crystal, space group, case, functional, remark, isotropic component of the aluminum-27 hyperfine interaction [MHz], ²⁷Al dipolar hyperfine coupling b (A_∥ = a_iso + 2b) [MHz]
α-alumina, -, "As(Al), charge -1, spin 1/2, about C3 symmetry, nucleus: Al with 6 O at 1.87 to 1.98 Å, 3.19 Å from the atom with the most spin", HSE06 hybrid DFT, the isotropic part lacks core polarization, -6.67, 0.96
wurtzite AlN, P63mc, "interstitial H next to interstitial N, charge +1, spin 1/2, about C1 symmetry, nucleus: Al with 4 N at 1.84 to 1.88 Å, 1.86 Å from the atom with the most spin", r²SCAN on HSE06 geometries, the isotropic part lacks core polarization, -22.7, 0.37